Calculated properties

the Si vacancy on Si-terminated C11b MoSi2(101), ideal cut, lowest-energy termination by r2SCAN (remark: not checked against measurements; this ideal face wouldn't be stable in equilibrium) -> Vineyard frequency prefactor, [010] crossing hop 32 THz, absolute value of the imaginary vibrational frequency at the transition state, across [010] 2.4 THz
GaN, substitutional boron on the gallium site complexed with an interstitial beryllium atom, charge +2, Cs symmetry, local vibrational mode: the 10th highest of 13, in a phonon gap by r2SCAN -> angle of the mode eigenvector to the crystallographic c axis at the defect's beryllium atom 87 degrees
O vacancy holding one H in amorphous In-Si oxide (In:Si = 14:1), mean over sites by r2SCAN (remark: a learned potential made the glass; not checked against measurements) -> vacancy-filling energy per H relative to H2 gas, with charge +2 empty and +1 filled and the Fermi energy at the conduction-band minimum (negative if favorable) 0.28 eV
As dangling bond (backed by two Ga and one In) with S in place of the As near the interface of Al2O3 on In0.5Ga0.5As(110), 0.6 Å into the In0.5Ga0.5As from interface 1, the upper (110) face of In0.5Ga0.5As against Al2O3 by TASK (remark: one site in one model; shallow levels aren't counted) -> equilibrium defect charge state across the full band gap of In0.5Ga0.5As 0.00 e
dimer-reconstructed Si(100)-(2×1) surface, each dimer atom capped by one H, after uptake of 2.5 HF nm⁻², reaction HF(g) → HF(surface, split or whole), 1.18 nm² cell by HSE06//r2SCAN+rVV10 (remark: r2SCAN+rVV10 missed its lab check on metals; a rebuilt layer, which a real surface needn't reach) -> average reaction energy from 1.7 per nm² to this coverage -1.23 eV
2H-WSe2 [P63/mmc], vacancy of Se, net spin 0 μB at charge 0 and 1 μB at charge -1 by HSE06 (remark: from an extrapolated curve; such barriers missed their lab check, and real ones can be far lower) -> classical activation energy for electron capture at charge 0, from the CC diagram 0.07 eV
cubic diamond (C), magnesium on a lattice site complexed with oxygen on a lattice site, charge +1, spin 3/2, about Cs symmetry by HSE06 (remark: the ground state is unsure) -> total net spin on carbon atoms 2.77 electrons, total net spin on magnesium atoms 0.13 electrons, total net spin on oxygen atoms 0.10 electrons
sapphire (Al2O3), interstitial tungsten atom, net spin 1 μB at charge +1 and 0 μB at charge 0 by DD-r2SCAN (remark: such values missed their lab check) -> PL band width W(0 K) for electron capture by the +1 state 0.74 eV, FWHM at 0 K of the luminescence from hole capture by a centre of charge 0 0.75 eV
Ga2O3 with an amorphous structure, H atom (neighbours Ga at 1.63 Å (which has 4 O), Ga at 1.78 Å (4 O); nearest O at 2.38 and 2.41 Å) at interstitial H (charge -1; as H on metal; nearest metals Ga at 1.6 Å, Ga at 1.8 Å, Ga at 2.8 Å, Ga at 2.9 Å and Ga at 3.0 Å) by r2SCAN (remark: such values missed their lab check, which had only other elements; a learned potential made the glass; usually not the lowest form at this charge) -> C_Q (e²qQ/h) of ²H 0.069 MHz, EFG tensor asymmetry 0.36
AlInP2 [P-4m2, #115], substitutional rhenium on the aluminum site by DD-RSH-CAM (remark: a charge may not be stable) -> most positive stable charge 2 e
decomposition of adsorbed cyclo[CH2CH2CHCHCH] to adsorbed cyclopentadiene and an adsorbed hydrogen atom on the Si/Ti-terminated (0001) face of Ti5Si3 by rev-vdW-DF2 (remark: the program warned about an electronic state) -> C-H separation at the saddle point for the dissociating bond 1.78 angstrom, magnitude of the imaginary vibrational wavenumber at the saddle point, slab kept rigid 573 cm⁻¹, net Bader charge of the adsorbate at the transition state -1.28 e, ZPE(TS) − ZPE(reactant state) -0.19 eV
fourth transition state in the aqueous cleavage of the Si-N bond of Si(NH2)2-NH in the ring Si(NH2)2NH(SiH2NH)3 (a cluster model of silicon nitride) by acid hydrolysis with H3O⁺, 3 further explicit waters, etchant at 1 mol/L, associative path; at this point: Si-N breaks by ωB97M-V/SMD//B3LYP-D4 -> Si-N Wiberg bond order (bond to the leaving group) 0.20, IAO charge on the central Si atom 1.76 e, IAO charge on the leaving N -0.98 e
zircon-type ZrSiO4, substitutional lanthanum on the zirconium site complexed with substitutional lanthanum on the zirconium site, charge +2, spin 2, about C2 symmetry, nucleus: O with 1 Si at 1.67 Å and 2 Zr at 2.24 to 2.32 Å, 5.67 Å from the atom with the most spin, mean of 2 alike by r2SCAN on HSE06 geometries (remark: the defect's images may have set the spin's place; in a test radical the isotropic part was over 25% off the all-electron value) -> a_iso(¹⁷O) -17.3 MHz, A_dip(¹⁷O) (A∥ = A_iso + 2A_dip) -15.2 MHz
a Si vacancy near the interface of HfO2/SiO2 on Si(110), 2.8 Å into the Si from interface 1, the upper (110) face of Si against SiO2, at a site bonded to 4 Si by HISS (remark: one site in one model; one charge is only metastable; the same calculation in HSE06 missed its lab check) -> E_t − E_v (0/-1), Si 1.74 eV, E_t − E_v (0/-2), Si 1.66 eV, E_t − E_v (-1/-2), Si 1.58 eV
the reaction Ir(MeCp)(cod)* → Ir(cod)* + (MeCp)* on Ir(211) precovered with 7.7 NH per nm², 1.82 nm² cell, cod: 1,5-cyclooctadiene by optB88-vdW//rev-vdW-DF2 (remark: the same calculation in rev-vdW-DF2 missed its lab check on clean surfaces' barriers; any barrier to entering the layer is left out) -> saddle-point energy with respect to the gaseous reactant -0.13 eV
Cu substituting for Si at the coincidence interface of Si-terminated CoSi2(111) with Ti(0001), one solute atom per 0.86 nm², matched at 7:12 surface cells, rotated by 10.9°, Ti strained by -2.2% and -2.2% by r2SCAN (remark: not checked against measurements; an idealized interface, with no sites tried inside the Ti; the partner has distorted; the host has moments that may be an artifact; the interface was relaxed in a higher electronic state; the conductor would break within itself first) -> free surface segregation energy, substitutional bulk CoSi2 reference, solute at the Ti fracture surface, negative for binding 0.07 eV